We ran RPBE//rev-vdW-DF2 on RhCp(CO)2 adsorbed on Rh(211) precovered with 11.2 H per nm² (cell cross-section 1.78 nm^2) (remark: the same calculation in rev-vdW-DF2 missed its lab check on clean surfaces; an adsorbate's ring lies on the surface, and has nearly left its metal; a bond is so stretched that an adsorbate may be little more than its pieces; it may split as it lands) and found that its change in adsorption energy from the clean surface (positive if weaker) is 1.38 eV.
When chd adsorbed on Mo(110) precovered with 2.3 (Cp) per nm² (1.75 nm² cell, chd: 1,3-cyclohexadiene) is calculated with rev-vdW-DF2 (remark: this method missed its lab check on clean surfaces; the clean surface's cell may differ in width), the change in adsorption energy from the clean surface (positive if weaker) is 0.49 eV.
When Ru(Me-amd)2(CO)2 adsorbed on Ru(0001) precovered with 13.2 Al per nm² (1.59 nm² cell, Me-amd: N,N'-dimethylacetamidinate) is calculated with RPBE//rev-vdW-DF2 (remark: the same calculation in rev-vdW-DF2 missed its lab check on clean surfaces; the search may have missed a lower arrangement of the layer; the clean surface was searched harder than the layer; it binds differently on the clean surface), the change in adsorption energy from the clean surface (positive if weaker) is 1.16 eV.
We ran r2SCAN+rVV10//rev-vdW-DF2 on HCOO(ads) on Ir(111) with an initial EtCp coverage of 1.2 per nm² (cell cross-section 1.61 nm^2) (remark: the same calculation in rev-vdW-DF2 missed its lab check on clean surfaces; the clean surface's cell may differ in width) and found that its change in adsorption energy from the clean surface (positive if weaker) is -0.07 eV.